Calculated properties

Calculations on cubic Pt6MgAl (No. 225) with DFT (PBEsol) yield a longitudinal speed of sound in a polycrystal of 4.630 km/s, a transverse speed of sound in a polycrystal of 2.425 km/s and an elastic Debye temperature of 329.5 K. With DD-RSH-CAM, we obtain for N2H8AtCl (F-43m) (at 3 GPa) a calculated band gap of 6.29 eV. Calculations on cubic YAuAgIn (No. 216) with PET-OMat-S (machine-learned potential) yield a volume of 21.2 Å³ per atom. Calculations on monoclinic Pb2CdSn3Te6 (No. 12) with DFT (PBEsol) yield an energy of formation of -0.30 eV per atom.